Computed values

Ca2Ir3Sn (R-3m) by MACE-MPA-0 (machine-learned potential) (remark: without LO-TO splitting) → highest phonon wavenumber at q = 0 (without LO–TO splitting) 217 1/cm
Ta3Cu2 (I4/mmm) by DFT (PBEsol) (remark: without LO-TO splitting) → highest phonon wavenumber at q = 0 (without LO–TO splitting) 204 1/cm
Sn2CuAuPd4 (#47) by DFT-LDA (remark: without LO-TO splitting) → highest phonon wavenumber at q = 0 (without LO–TO splitting) 205 1/cm
ordered Zr0.75Hf0.25Sb0.5As0.5 (#187) by SevenNet-0 (machine-learned potential) (remark: without LO-TO splitting) → highest phonon wavenumber at q = 0 (without LO–TO splitting) 191 1/cm